DFT results

Q: What does DFT-PBEsol give for monoclinic ordered In0.8Al0.2N (#12) ((001) biaxial strain, ε = -2%)?
A: The electron effective mass is 0.12 m_0.

Q: What does DFT-r2SCAN give for monoclinic ordered Ga0.25Al0.75N (#8) ((001) biaxial strain, ε = -1.5%)?
A: The electron effective mass is 0.29 m_0.

Task: estimate the DFT-PBEsol result for AlGa3O6 (R3) (+3% biaxial strain in the (0001) plane).
Answer: electron effective mass 0.22 m_0

Q: What does DFT-PBEsol give for orthorhombic In1 N3 Sc2 (#36) (in the unit cell of InGa2N3)?
A: The electron effective mass is 0.54 m_0.